{"compound": "K2NpGeTe4", "space_group": "P2/m, No. 10", "system": "recoil-free γ-ray resonance absorption by neptunium-237", "method": "r2SCAN+rVV10", "δIS (Np, rel. to NpAl2) [mm/s]": 4}
{"compound": "Ba4MnSb3O12", "space_group": "Im-3m, No. 229", "method": "r2SCAN+U", "stiffness matrix element C11 [GPa]": 237, "stiffness matrix element C12 [GPa]": 88.4, "stiffness matrix element C44 [GPa]": 87.0}
{"compound": "intermetallic Ti3PdZn6", "space_group": "P21/m, No. 11", "method": "r²SCAN", "volume per atom [Å³ per atom]": 15}
{"compound": "intermetallic KAu4In6", "space_group": "P-6m2, No. 187", "method": "r²SCAN", "modulus of rigidity (G) [GPa]": 21.5, "Young's modulus of elasticity [GPa]": 58.2, "Poisson's ratio ν": 0.35, "D_calc [g cm⁻³]": 9.82, "bulk modulus B [GPa]": 64.9, "universal anisotropy index (5G_V/GR + KV/KR − 6)": 0.08}
{"compound": "CrGePO", "space_group": "P4/nmm", "method": "r²SCAN", "Cr 3d electron count per atom (filled states)": 4.4, "chromium 3d band centre (filled states only, Fermi level at zero) [eV]": -2.19, "Ge 4s electron count per atom (filled states)": 1.5, "germanium 4s band centre (filled states only, Fermi level at zero) [eV]": -8.77, "Ge 4p electron count per atom (filled states)": 1.8, "germanium 4p band centre (filled states only, Fermi level at zero) [eV]": -4.44}
{"compound": "intermetallic Sc6VBi2", "space_group": "P-62m, No. 189", "method": "r²SCAN", "partial DOS of Sc 3d states at EF per eV and Sc atom": 0.70, "partial DOS of V 3d states at EF per eV and V atom": 0.59, "partial DOS of Bi 6s states at EF per eV and Bi atom": 0.006, "partial DOS of Bi 6p states at EF per eV and Bi atom": 0.057}
{"compound": "Ba2Nd2Co4O11 (barium neodymium cobalt oxide)", "space_group": "P2/m, No. 10", "method": "r2SCAN+U", "real part of the dielectric function at 633 nm": 5.3, "imaginary part of the relative permittivity at 633 nm": 3.7}
{"compound": "CeGaO3", "space_group": "Pnma", "method": "r2SCAN+U", "depth of the other spin channel's band edge below the valence band maximum [eV]": 2.67, "E_CBM(opposite spin) − E_CBM [eV]": 0.07}
{"compound": "K3LiRhO4", "space_group": "C2/c", "method": "r²SCAN", "volume per atom [Å³ per atom]": 16}
{"compound": "Hf6TiSb2", "space_group": "P-62m", "method": "r²SCAN", "computed Eg (with SOC) [eV]": 0.00}
{"compound": "TlPbInBr6 (thallium lead indium bromide)", "space_group": "P-31c, No. 163", "method": "r2SCAN+rVV10", "E_hull [meV per atom]": 47, "E_coh [eV atom⁻¹]": 2.87, "D_calc [g cm⁻³]": 5.19, "spin-orbit-corrected formation energy per atom [eV atom⁻¹]": -0.925}
{"compound": "Rb2ZnGeSe4", "space_group": "I-42m, No. 121", "method": "r2SCAN+rVV10", "energy separation ΔE to the next valence band [eV]": 0.00}